Computed values

r2SCAN+rVV10 gives rhombohedral Ru2AlCu [No. 166] a mean density of states in a window of roughly ±0.2 eV centred on EF of 0.938 states/eV per atom and a Fermi velocity averaged over the Fermi surface of 2.665 10⁵ m/s. LDA predicts that tetragonal Fe2PtPd [No. 123] (+1.6% biaxial strain in the (001) plane) has a mean density of states in a window of roughly ±0.2 eV centred on EF of 0.739 states/eV per atom, a Fermi velocity averaged over the Fermi surface of 4.044 10⁵ m/s, a spin polarization near EF of -34.13 %, a max. atomic spin moment ms of 2.738 Bohr magnetons, a strain energy Es of 5.734 meV atom⁻¹ and a ⟨σ∥⟩ (tension positive) of 4.463 GPa. HSE06 predicts that orthorhombic WVSiGe [No. 25] (on the lattice of WTiSiGe) has a mean density of states in a window of roughly ±0.2 eV centred on EF of 0.499 states/eV per atom. LDA gives hexagonal PbHgSeTe [No. 187] (on the lattice of SnHgSeTe) a mean density of states in a window of roughly ±0.2 eV centred on EF of 0.202 states/eV per atom. HSE12s gives hexagonal AuGa [No. 187] a mean density of states in a window of roughly ±0.2 eV centred on EF of 0.238 states/eV per atom and a Fermi velocity averaged over the Fermi surface of 13.56 10⁵ m/s. r²SCAN gives trigonal VAlC2 [No. 156] a mean density of states in a window of roughly ±0.2 eV centred on EF of 0.274 states/eV per atom, a Fermi velocity averaged over the Fermi surface of 3.588 10⁵ m/s, an isotropically averaged Drude plasma energy of 3.101 eV, an ωp (basal plane) of 3.056 eV, a ħω_p,c of 3.189 eV and a ρ0λ averaged over transport directions of 20.13 10⁻¹⁶ Ω m². HISS gives fluorite-type lutetium dihydride a mean density of states in a window of roughly ±0.2 eV centred on EF of 0.155 states/eV per atom and a Fermi velocity averaged over the Fermi surface of 9.012 10⁵ m/s. optB86b-vdW predicts that tetragonal ZrVGa [No. 129] has a mean density of states in a window of roughly ±0.2 eV centred on EF of 0.974 states/eV per atom. r2SCAN+D3(BJ) predicts that HfSnTe4 [P3m1] has a mean density of states in a window of roughly ±0.2 eV centred on EF of 0.229 states/eV per atom. EV93 gives hexagonal Ca3Mg3Ga2 [No. 189] a mean density of states in a window of roughly ±0.2 eV centred on EF of 0.559 states/eV per atom. r²SCAN gives Sc3Ru2Tl [P4/mmm] a mean density of states in a window of roughly ±0.2 eV centred on EF of 0.446 states/eV per atom. PBEsol gives rhombohedral SrIrCuZn [No. 160] (-1.5% uniaxial strain along [1-100], other dimensions held) a mean density of states in a window of roughly ±0.2 eV centred on EF of 0.445 states/eV per atom, a Fermi velocity averaged over the Fermi surface of 4.741 10⁵ m/s, a strain energy Es of 2.560 meV atom⁻¹ and a σ (uniaxial, tension positive) of -2.706 GPa.